Relaxed structures from a DFT study of C on Al's site next to C on Al's site in Al2O3 (R-3c)

They can include metastable forms, forms that only their symmetry keeps from distorting, and reference structures, such as a clean host or a free molecule. Many lattices were held, and may come from another functional. Learned potentials proposed many of the starting structures, and made any amorphous part.

A supercell with the defect (74 Al, 2 C and 114 O atoms, charge +3, net moment 1 μB), relaxed in HSE06:
190
Lattice="4.7596 10.9917 -4.3321 7.1393 -9.6178 -4.3321 -11.8989 -1.374 -4.3321" pbc="T T T"
Al 0 0.01 -11.093
Al -0.03 -2.725 -10.564
Al -2.385 1.363 -10.636
Al 2.397 1.371 -10.612
O -0.912 -4.151 -9.783
O -3.129 -2.896 -9.788
O -3.304 -0.015 -9.777
O -0.713 1.319 -9.779
O 4.033 1.263 -9.751
O -3.132 2.856 -9.755
O 1.694 2.87 -9.761
O -3.111 5.396 -9.764
O -3.098 -5.399 -9.738
O 1.629 -2.845 -9.737
O 4.017 -1.262 -9.743
O -0.764 -1.203 -9.711
O 1.456 0.014 -9.743
O 6.203 -0.011 -9.745
O -0.942 4.108 -9.71
Al -4.803 2.811 -9.011
Al 0.084 2.761 -8.983
Al -4.746 -5.48 -8.896
Al 0 -5.501 -8.916
Al -2.452 -1.466 -8.852
Al 2.376 -1.368 -8.906
Al 7.13 -1.384 -8.909
Al 4.766 2.748 -8.913
Al -2.379 6.884 -8.917
Al -4.789 -0.098 -8.524
Al 0.032 0.04 -8.48
Al -2.441 4.17 -8.484
Al -4.747 -8.231 -8.407
Al -2.363 -4.132 -8.441
Al 2.36 -4.108 -8.438
Al 4.746 -0.004 -8.415
Al 9.521 -0.009 -8.391
Al 2.384 4.109 -8.417
Al -4.763 8.244 -8.424
O -1.612 -2.661 -7.716
O -3.907 -1.393 -7.713
O -1.753 0.294 -7.697
O -3.824 -9.611 -7.581
O -1.636 -8.355 -7.591
O -6.415 -8.346 -7.587
O 0.756 -6.777 -7.605
O -6.209 -5.476 -7.561
O -1.438 -5.507 -7.587
O 3.303 -5.518 -7.624
O 0.732 -4.254 -7.589
O 5.499 -4.208 -7.576
O -6.433 -2.636 -7.594
O 3.062 -2.632 -7.572
O 7.869 -2.645 -7.596
O 5.666 -1.387 -7.595
O 10.448 -1.371 -7.566
O -6.389 -0.12 -7.601
O 3.074 -0.112 -7.581
O 7.859 -0.124 -7.6
C -2.382 1.383 -7.588
O 0.682 1.512 -7.575
O 5.483 1.493 -7.59
O 10.25 1.494 -7.588
O -1.743 2.53 -7.557
O -6.126 2.696 -7.607
O 3.293 2.748 -7.577
O 8.06 2.75 -7.598
O -4.03 3.978 -7.574
O 0.648 3.959 -7.596
O 5.498 4.001 -7.578
O -6.404 5.601 -7.591
O -1.663 5.587 -7.601
O 3.106 5.59 -7.564
O -3.843 6.862 -7.59
O 0.939 6.882 -7.612
O -6.412 8.133 -7.566
O -1.684 8.123 -7.568
O -4.025 9.73 -7.586
O -4.028 -6.744 -7.549
O -4.002 -4.206 -7.546
O 0.83 -1.335 -7.538
O -3.688 1.394 -7.538
Al -7.136 -6.864 -6.777
Al 2.392 -6.898 -6.752
Al -0.081 -2.791 -6.834
Al -4.763 -2.678 -6.837
Al -7.117 1.345 -6.754
Al 7.146 1.359 -6.786
Al -0.013 5.477 -6.751
Al -2.357 -6.865 -6.749
Al 9.519 -2.754 -6.74
Al 4.733 -2.731 -6.738
Al 2.372 1.378 -6.734
Al -4.777 5.52 -6.744
Al 4.759 5.474 -6.728
Al -2.394 9.624 -6.722
Al 0.014 -5.504 -6.268
Al -7.134 -1.387 -6.269
Al 2.326 -1.367 -6.253
Al 7.126 -1.391 -6.275
Al -9.492 2.746 -6.253
Al 4.76 2.731 -6.261
Al -4.786 2.798 -6.261
Al -2.395 6.876 -6.255
Al 7.139 6.893 -6.285
Al 2.381 -9.645 -6.228
Al -4.743 -5.473 -6.249
Al 4.791 -5.499 -6.217
Al 0 2.672 -6.168
Al 2.38 6.861 -6.222
O 6.361 0.107 -5.482
O -5.58 1.341 -5.474
O -0.765 4.198 -5.452
O 4.029 -9.735 -5.406
O 1.664 -8.137 -5.438
O 6.422 -8.117 -5.395
O -0.908 -6.86 -5.413
O 3.838 -6.876 -5.435
O -3.097 -5.59 -5.394
O 1.659 -5.606 -5.433
O 6.429 -5.593 -5.386
O -5.409 -3.96 -5.399
O -0.733 -3.988 -5.418
O 4.013 -4.016 -5.434
O -8.054 -2.753 -5.425
O 1.35 -2.706 -5.414
O 6.204 -2.747 -5.406
O -3.037 -2.519 -5.367
O -10.239 -1.492 -5.411
O -5.452 -1.513 -5.416
O 3.993 -1.497 -5.424
C -2.386 -1.382 -5.369
O -1.079 -1.387 -5.387
O -7.83 0.107 -5.419
O 1.61 0.118 -5.406
O -10.42 1.386 -5.403
O 3.827 1.367 -5.421
O -7.815 2.618 -5.437
O 1.662 2.631 -5.404
O 6.439 2.635 -5.39
O -5.49 4.248 -5.43
O 4.054 4.223 -5.403
O -3.311 5.512 -5.413
O 1.447 5.471 -5.435
O 6.209 5.529 -5.433
O -0.728 6.739 -5.438
O 4.028 6.749 -5.407
O 1.655 8.342 -5.403
O 6.403 8.364 -5.431
O 3.841 9.614 -5.39
O -3.011 -0.283 -5.286
O -0.901 1.411 -5.258
O -3.191 2.71 -5.226
Al 4.765 -8.243 -4.586
Al 2.368 -4.119 -4.598
Al -9.503 0.002 -4.581
Al 4.731 -0.018 -4.597
Al 2.392 4.115 -4.567
Al 4.764 8.237 -4.557
Al -2.318 -4.169 -4.515
Al -4.79 -0.042 -4.53
Al 0.021 0.079 -4.479
Al -2.334 4.234 -4.51
Al 2.383 -6.865 -4.104
Al 4.751 -2.75 -4.098
Al -7.137 1.372 -4.094
Al 2.397 1.383 -4.076
Al 0.028 5.503 -4.088
Al 4.755 5.503 -4.086
Al -4.829 -2.754 -4.022
Al 0.033 -2.813 -4.03
Al -2.264 1.42 -4.024
O 3.113 -5.38 -3.262
O 0.929 -4.156 -3.25
O 3.085 -2.857 -3.273
O 0.697 -1.266 -3.28
O -6.203 -0.004 -3.257
O 3.301 0.001 -3.252
O -3.975 1.232 -3.315
O 0.934 4.122 -3.255
O 3.118 5.372 -3.253
O -1.623 -2.867 -3.224
O -4.046 -1.304 -3.202
O -1.451 0.004 -3.184
O 0.765 1.264 -3.191
O -1.623 2.91 -3.197
O 3.132 2.86 -3.248
Al 2.373 -1.365 -2.414
Al 0.036 2.766 -2.374
Al -2.373 -1.385 -2.336
Al 0 0.007 -1.869
